| formula | symmetry | system | theory | remark | result |
|---|---|---|---|---|---|
| Mo (110), bare | - | tricarbonyl(trimethylenemethane)ruthenium adsorbed on a full inhibitor layer of 3-hexyne (bound by hexyne → C6H9* + ½ H2; 3.3 per nm²), lateral cell area: 1.54 nm² | optB88-vdW//r²SCAN+rVV10 | not checked against measurements | molecular adsorption energy (negative if bound) -0.62 eV |
| amorphous 1:2:1 indium-gallium-zinc oxide | - | O atom (neighbours Ga at 1.83 Å (which has 4 O), Ga at 1.90 Å (4 O), Zn at 2.08 Å (4 O); 2.48 Å from the defect) at an O vacancy (charge +2; the missing O was bonded to 1 In, 2 Ga and 1 Zn; nearest metals Ga at 2.4 Å, Zn at 2.5 Å, In at 2.5 Å, Ga at 2.8 Å and Ga at 3.6 Å) | r²SCAN with half a core hole | such values missed their lab check; a learned potential made the glass | O K-edge XANES onset shift (same atom, with defect minus without) -0.20 eV; shift in the center of gravity of the O K-edge absorption relative to the same atom without the defect -0.22 eV |
| NH$_2$/NH-terminated amorphous Si$_3$N$_4$ (4.3 NH$_2$/nm², 4.3 NH/nm²) | - | reaction MoCl5 → MoCl5* (in which the surface's Si-N bond parts), 1.16 nm² surface unit cell, gas-phase pressure of 10 Pa | transition-state theory on rev-vdW-DF2//r²SCAN+rVV10 | this method missed its lab check on sticking probabilities; includes a surface proton's move; its edge-sharing tetrahedra may be unusually reactive; one patch of a glass that a learned potential made; the slab has a lower form; with estimated vibrations | log10(k/s⁻¹) from the adsorbed state at 250 °C 0.5 |
| elementary step c-(CH$_2$CHCHCHCHCH)* → C$_6$H$_6$* + H* over Ir(111) | - | - | RPBE//rev-vdW-DF2 | not checked against measurements | surface reaction energy ΔE, each adsorbate in its own cell -0.35 eV |
| orthorhombic HfO$_2$ (hafnium dioxide) | Pca2$_1$ | Ag$_{\mathrm{i}}$ defect | r²SCAN | the guest may have taken a host atom's site; this charge state isn't settled | nearest-neighbour Ag–O distance, charge state -2 2.36 Å |
| S-doped Ir(111)/bcc Ta(110) coincidence interface | - | interfacial solute density of one atom per 0.77 nm², 6:5 surface cells in coincidence at 19.5°, tantalum layer strained by 0.8% and -1.3% | PBEsol | the same calculation in r2SCAN missed its lab check; an idealized interface, with no sites tried inside the Ta; the conductor would break within itself first | Rice-Wang change in cleavage work per impurity atom (negative when embrittling), impurity left on the Ir side of the cleaved interface -3.26 eV |
| amorphous ZrO$_2$ film with TiN(001) top and bottom electrodes and 5.2 × 10¹⁴ cm⁻² of extra oxygen | - | Zr atom (bonded to 6 O at 1.91 to 2.21 Å; 3.2 Å into the amorphous ZrO2 from the electrode's outer plane) in a stack | LAK ΔSCF on r²SCAN geometries | atoms' shifts narrowly missed their lab check; one small model of the interface; a final state screened by an electron from the metal, up to 1 eV under the poorly screened one; the oxide's binding energies are probably too high | Zr 3d binding energy relative to gas-phase ZrF$_4$ (solid referenced to the Fermi level, gas to the vacuum level) -9.49 eV |
| interstitial N at the Σ11 (113)[1-10] symmetric tilt grain boundary in L12 Al3Sc | - | boundary loaded with 0.9 solute atoms per nm² | PBEsol + Landauer transport | the same calculation in r2SCAN missed its lab check on pure metals' clean boundaries; may not be converged | segregation-induced change in GB specific resistance 0.13 fΩ m²; specific resistance 1.84 fΩ m²; average reflection probability R 51.5 %; Landauer conductance per unit area 0.2791 ×10¹⁵ S/m² |
| the aqueous half-reaction [Pd(OH)2(H2O)4]²⁺ + 2 H⁺ + 2 e⁻ ⇌ [Pd(H2O)4]²⁺ + 2 H2O | - | - | DLPNO-CCSD(T)/CBS//B3LYP-D4 plus ωB97M-V/SMD solvation with no outer waters | the same calculation in ωB97M-V/SMD missed its lab check; the method's mean absolute error on like measurements is 0.29 V | standard electrode potential relative to the standard hydrogen electrode (SHE) 1.80 V |
| the gas-phase silylation AlH(CH3)2 + SiHCl3 → AlH(SiCl3)(CH3) + CH4 | - | - | CCSD(T)//ωB97X-D3(BJ) | not checked against measurements | singlet TS enthalpy relative to isolated reactants (T = 298 K) 128.9 kJ/mol |
| AlCl3/Co(0001), clean surface | - | non-dissociative adsorption, θ = 1.19 nm⁻² | r²SCAN+rVV10 | this method missed its lab check; at best metastable, as a reacted form is lower in r2SCAN+rVV10 | energy of adsorption from half an isolated Al$_2$Cl$_6$ molecule -1.18 eV |
| the aqueous equilibrium [Ga(H2O)6]³⁺ + C4H2O4²⁻ ⇌ [Ga(C4H2O4)(H2O)4]⁺ + 2 H2O | - | ligand, in any protonation state: maleate | LC-ωPBE-D3(BJ)/SMD//B3LYP-D4 with no outer waters | the same calculation in ωB97M-V/SMD missed its lab check; the method's mean absolute error on like measurements is 8.8 log units | log stability constant (log₁₀ K) at 25 °C 21.8 |
| amorphous 2:1:3 indium-gallium-zinc oxide | - | O atom (bonded to 1 In, 1 Ga and 2 Zn; 2.56 Å from the defect) at interstitial H (charge -1; as H on metal; nearest metals Ga at 1.6 Å, Ga at 2.0 Å, Zn at 2.6 Å, Zn at 3.1 Å and In at 3.3 Å) | HSE06 on r²SCAN geometries | such values missed their lab check; a learned potential made the glass; usually not the lowest form at this charge | ¹⁷O quadrupolar coupling constant C_Q -3.13 MHz |
| Si-Si scission by F⁻(aq) (Si model cluster: Si(OH)$_3$-SiH$_3$) | - | microsolvated by 4 extra waters, 1 mol/L etchant, associative route | ωB97M-V/SMD//B3LYP-D4 | this method missed its lab check | ΔG of the product complex vs. separated reactants (25 °C) -94.7 kJ/mol |
| adlayer of NiCp on Ni/Si-terminated NiSi(111) | - | simulation cell of 1.54 nm² in the surface plane | RPBE//rev-vdW-DF2 | not checked against measurements; a forced packing, past saturation | mean formation energy per adsorbate at 5.2 per nm², against Ni(s), CH$_4$(g) and H$_2$(g) 7.11 eV |
| Ga$_2$O$_3$ (amorphous) | - | Ga atom (neighbours O at 1.94, 1.96, 1.97, 2.02 and 2.24 Å; H at 1.65 Å; nearest metal Ga at 2.94 Å; 1.65 Å from the defect) at an O vacancy holding one H (charge 0; as H on metal; the missing O was bonded to 3 Ga; nearest metals Ga at 1.7 Å, Ga at 1.8 Å, Ga at 1.9 Å, Ga at 3.3 Å and Ga at 3.3 Å) | r²SCAN | a learned potential made the glass; this form is never the stable one in HSE06 | s-orbital spin population in the atom's PAW sphere 0.029 electrons; p component of the local spin magnetization in the PAW sphere 0.027 electrons; d contribution to the atomic spin moment inside the PAW sphere 0.007 electrons |
| bare Ru(0001) | - | surface Ru atom (bonded to H and 9 Ru, and to C of the adsorbate; level with the adsorbate-free surface's top heavy atom) beside the adsorbed product of the step AlMe3 → AlMe2* + Me*, coverage 0.99 per nm² | RPBE ΔSCF on r²SCAN+rVV10 geometries | its lab check passed, but had no case like this; the product may have lower forms | Ru 3d5/2 BE (vs. E$_F$, one-point calibration to experiment) 279.81 eV; Ru 3d5/2 binding energy shift relative to the substrate peak -0.18 eV |
| a-InGaZnO$_4$ at a low density of 5.53 g/cm³ | - | O atom (bonded to 1 In, 1 Ga and 1 Zn; 3.05 Å from the defect) at interstitial H (charge -1; as H on metal; nearest metals Ga at 1.6 Å, Zn at 2.0 Å, Ga at 2.6 Å, Zn at 3.1 Å and In at 3.2 Å) | r²SCAN | not checked against measurements; a learned potential made the glass; usually not the lowest form at this charge; without the cell's charged background, about 0.2 eV higher per unit of positive charge; with the core hole its sign may differ | O 1s BE shift (initial state only) vs. mean O BE of the defect-free film -0.52 eV; O 1s BE shift (initial state only, same atom, defective minus pristine) -0.08 eV |
| O adatom on Rh(211) precovered with 7.5 O atoms per nm² | - | simulation cell of 1.07 nm² in the surface plane | r²SCAN+rVV10//rev-vdW-DF2 | the same calculation in rev-vdW-DF2 missed its lab check on clean surfaces; the slab's lower magnetic state isn't used | E$_f$ (vs. H$_2$O(g), H$_2$(g)) 1.13 eV; shift in adsorption energy vs. the clean surface (positive if weaker) 1.02 eV |
| SiFI3(ads) → SiFI2(ads) + I(ads) on Si-terminated C54-phase TiSi2(111) | - | - | rev-vdW-DF2 | not checked against measurements | surface reaction energy ΔE, each adsorbate in its own cell -1.19 eV |
| gaseous ZrCl2(OH) | - | name: dichloro(hydroxo)zirconium | ωB97X-D3(BJ) | - | zero-point vibrational energy 0.400 eV; lowest normal-mode frequency (harmonic) 65 cm⁻¹; largest harmonic wavenumber 3990 cm⁻¹ |
| YMgCu4 | F-43m | r2SCAN structure | LAK | - | average carrier speed at the Fermi level 5.75 ×10⁵ m/s |
| α-cristobalite SiO2(101) with 4.9 single silanols per nm² | - | C atom (bonded to H and 2 C; one of 4 alike) of intact adsorbed ScCp3, coverage 0.61 per nm² | r²SCAN ΔSCF on r²SCAN+rVV10 geometries | not checked against measurements; partly dissociated, with a bond stretched by over 18% | core-level C 1s binding-energy shift (relative to C bonded to H, 2 C and Sc in gaseous ScCp3) -1.16 eV; initial-state part of the C 1s shift (relative to C bonded to H, 2 C and Sc in gaseous ScCp3) -0.60 eV; final-state (screening) part of the C 1s shift (relative to C bonded to H, 2 C and Sc in gaseous ScCp3) -0.56 eV |
| beryllium-substituted bulk Al$_{0.67}$Sc$_{0.33}$N in the graphite-like hexagonal phase (sheets held planar, 18.8% of cations substituted, compensated by removing 6.25% of the nitrogen) | - | zero external stress, random alloy modelled by one Al$_{23}$Sc$_{16}$Be$_9$N$_{45}$ SQS | LDA | not checked against measurements | a 3.381 Å; cell length c 4.190 Å |